DFT results

crystal	space group	system	functional	remark	result	measured
HfSSe	P3m1	sheet, 2 layers	LDA	doubtful	electron affinity (EA) 5.3 eV	-
SnGe3	P3m1	Bi substituting for Ge (next to 1 Ge and 3 Sn), 1 in 27	r²SCAN	-	mean density of states in a window of roughly ±0.4 eV centred on EF 0.133 states/eV per atom	-
W₂SeS₃	#8	-	HSE06@PBE	-	calculated band gap 1.3 eV	-
CaMg₃H₈	#71	neutral Mg-site vacancy (site 2 of 2), 24-atom cell, μi = μi(pure element)	PET-OMat-S (machine-learned potential)	-	defect formation enthalpy ΔHf 2.9 eV	-
AlBSb₂	#156	Sn dopant on a Sb site (next to 1 Al and 3 B), 1/18 substitution	GGA-PBEsol	-	mean density of states in a window of roughly ±0.4 eV centred on EF 0.118 states/eV per atom	-
Si₂CGe	#115	Bi dopant on a Ge site, 1/8 substitution	GGA-PBEsol	-	mean density of states in a window of roughly ±0.4 eV centred on EF 0.262 states/eV per atom	-
CoCu	C2/m	(100) surface, 10.1 Å film	vdW-DF-cx	-	calculated band gap 0.0 eV	-
Hf3S4Se2	C2/m	sheet, 1 layer	LDA	-	ionization energy 6.0 eV	-
B₆P₅N	#8	-	r²SCAN	-	a 5.377 angstrom; unit cell dimension b 9.321 angstrom; cell length c 5.372 angstrom	-
delafossite copper scandium oxide	#166	neutral H interstitial defect, 28-atom cell, μi = μi(pure element)	GGA-PBE	-	defect formation enthalpy ΔHf 0.9 eV	-
hexagonal close-packed yttrium (112̄0)	-	film thickness 3.6 Å	GGA-PBEsol	-	work function Φ 2.8 eV	Y (hcp, P63/mmc): work function = 3.1 eV (polycrystal)
layered LiCoO2	R-3m	F substituting for O, 1 in 14	GGA-PBE	-	a 2.854 angstrom; cell length c 14.15 angstrom; average distance from the dopant site to its 6 nearest neighbors 2.097 angstrom; change in average atomic volume 1.413 %	-
InGaAl₃As₅	#44	-	GGA-PBEsol	-	electron effective mass m* 0.07 m0	-
Sn3GeSi2N8	Pm	-	GGA-PBE	-	calculated band gap 1.2 eV	-
MgMnTi2O6	R3	Sb substituting for Ti (site 2 of 2), 1 in 8	GGA-PBE	-	total spin moment per cell 19 μ_B; maximum site-projected spin moment 4.319 μ_B	-
PbSnTe₂	#123	-	CHGNet 0.3.0 (machine-learned potential)	-	volume 34 Å^3/atom	-
MgSc₇	#187	-	r²SCAN	-	mean density of states in a window of roughly ±0.4 eV centred on EF 1.678 states/eV per atom	-
Pb₂Sn₄S₃Se₃	#6	neutral Se-on-Pb antisite defect (next to 5 S and 1 Se), 24-atom cell, μi = μi(pure element)	r²SCAN	doubtful: it includes the strain energy of another functional's geometry	defect formation enthalpy ΔHf 2.2 eV	-
MgZn₂O₃ (112̄0)	#156	film thickness 4.8 Å	GGA-PBEsol	-	electron affinity (EA) 3.7 eV	-
SiSn	Pmma	(001) surface, 12.2 Å film, hydrogen-capped	r²SCAN	-	calculated band gap 0.5 eV	-
MoCoSi	#216	-	GGA-PBEsol	doubtful: it includes the strain energy of another functional's geometry	formation energy per atom -0.2 eV per atom	-
β-BaZn2As2	I4/mmm	-	r²SCAN	-	mean density of states in a window of roughly ±0.4 eV centred on EF 0.041 states/eV per atom	-
cadmium telluride (CdTe)	-	(110)-oriented film, thickness ≈ 9 Å, S substituted for the outermost Te	GGA-PBEsol	-	nearest-neighbor distance averaged over all atoms 2.580 angstrom; out-of-plane distance between the outermost atoms 6.430 angstrom; substituent–host NN distance in the slab 2.496 angstrom	-
GaAlNAs	#156	neutral Al-on-Ga antisite defect (4-fold site), supercell of 32 atoms	r2SCAN+D3(BJ)	-	mean density of states in a window of roughly ±0.4 eV centred on EF 0.074 states/eV per atom	-
GaS	-	sheet	HSEsol	-	electron affinity (EA) 3.6 eV	-
VS2	P-3m1	sheet, 4 layers	GGA-PBE	-	mean density of states in a window of roughly ±0.2 eV centred on EF 0.697 states/eV per atom	-
InGaAl2	Pm	-	GGA-PBEsol	-	volume 19 Å^3/atom	-
K₄BrCl₃	#221	-	LDA	-	calculated band gap 4.6 eV	-
Ga₅P₂As₃	#8	neutral As-site vacancy (site 1 of 2), 30-atom cell, μi = μi(pure element)	PET-OMat-S+D3(BJ) (machine-learned potential)	-	defect formation enthalpy ΔHf 3.0 eV	-
rock-salt RbBr	Fm-3m	(110) surface, 12.1 Å film	GGA-PBEsol	-	ionization energy 5.5 eV	-
Ru₂Pt	#12	-	GGA-PBEsol	-	a 9.918 angstrom; unit cell dimension b 2.711 angstrom; cell length c 6.384 angstrom; density ρ 15.86 g/cm3; nearest-neighbor distance averaged over all atoms 2.613 angstrom; interaxial angle β in the conventional cell 104.3 °	-
magnesium tin nitride (MgSnN₂)	#156	-	GGA-PBEsol	-	volume 14 Å^3/atom	-